crystal; space group; method; minimum PBEsol ω_opt at Γ (< 0 if imaginary) [cm⁻¹]; GGA-PBEsol frequency of the top Gamma-point phonon excluding the LO shift [cm⁻¹]; lowest phonon frequency at cell-doubling q-points (PBEsol, negative if imaginary) [cm⁻¹]; PBEsol frequency of the most unstable phonon mode (negative, or 0 if no mode is unstable) [cm⁻¹]; maximum phonon frequency (PBEsol) [cm⁻¹]; average phonon wavenumber in GGA-PBEsol [cm⁻¹]
TlScS2; P63/mmc; PBEsol, harmonic; 35; 360; 24; 0; 360; 170
CsPaO3 (cesium protactinium oxide); #221; PBEsol, harmonic; 107; 346; 76; 0; 750; 231